Calculated properties

With DFT (r2SCAN), we obtain for orthorhombic WSnO₄ (+1% (001) biaxial strain) an energy relative to the unstrained cell of 1.361 meV/atom and a mean in-plane stress, positive in tension of 1.580 GPa. With r2SCAN+D3(BJ)-ATM+SOC, we obtain for SrGaBS₄ in P4/nbm a formation energy of -1.28 eV per atom. With rVV10, we obtain for Sr₂SnI₆ in C2/m (-1.5% (001) biaxial strain) a lowest optical phonon at the zone centre (negative if imaginary) of 20.08 cm⁻¹. In the lab, unstrained Bi2Te3 (R-3m) shows a density of 7.8587 g/cm³ (slightly Bi-rich). In the lab, unstrained Bi2Te3 (tellurobismuthite, R-3m) shows a = 4.383, c = 30.487 Å (hexagonal axes). With r2SCAN+D3(BJ), we obtain for rhombohedral Bi₂Te₃ (uniaxial [11̄00] strain of -3.6%) a lattice constant a of 4.288 Å, a lattice constant c of 31.82 Å, a density of 7.699 g/cm³, a mean distance to the nearest neighbour of 3.073 Å, a shortest distance from Bi to its first shell of neighbours of 3.032 Å and a longest distance from Bi to its first shell of neighbours of 3.249 Å. With hybrid DFT (HSE06), we obtain for Mg₂CdHgSe₄ in Pm a formation energy of -0.88 eV per atom. With DFT (r2SCAN), we obtain for Sc₂InAlN₄ in P2/m a shear modulus (Hill average) of 133.7 GPa, a Young's modulus (Hill average) of 332.6 GPa, a Poisson's ratio (Hill average) of 0.243, a longitudinal speed of sound in a polycrystal of 8.532 km/s and a transverse speed of sound in a polycrystal of 4.968 km/s. With DFT (r2SCAN), we obtain for LiHSe in R3m (remark: doubtful: it relaxed to a cell whose proportions differ from the given one's by over 8%) a volume of 18.6 Å³ per atom. Calculations on V₂MoRu in Fm3̄m with optB86b-vdW yield a density of states within about 0.2 eV of the Fermi level of 0.528 states/eV per atom. Calculations on NaLaRuH6 in F-43m (+6.75% shear strain between [001] and [110]) with DFT (r2SCAN) yield a lowest optical phonon at the zone centre (negative if imaginary) of 143.8 cm⁻¹, a mean electronic relative permittivity of 4.923 and a long-wavelength refractive index (mean over directions) of 2.219. Calculations on MoNi₆Zn in P4/mmm with DFT (r2SCAN) yield a formation energy of -0.11 eV per atom. With DFT (r2SCAN), we obtain for Y₃TiRu₄ in P4/mmm (remark: doubtful) a density of states within about 0.2 eV of the Fermi level of 0.615 states/eV per atom. Calculations on Ru₇Al in Fmm2 with DFT (r2SCAN) yield an electron-phonon coupling constant λ of 0.566 and an electrons' mean free path at 300 K of 3.136 nm.